DFT results

## bixbyite indium(III) oxide (No. 206), complex of a substitutional Al impurity at the In site and a substitutional Mo impurity at the In site (Al$_{\mathrm{In}}$–Mo$_{\mathrm{In}}$), in its lowest form at each charge
HSE06 results
remark: the supercell may bias an open shell's anisotropy; a charge isn't stable at this strain; not checked against measurements
charge transition level ε(+2/+1) relative to the VBM at +2% biaxial strain in the (001) plane, most favorable defect orientation: 2.538 eV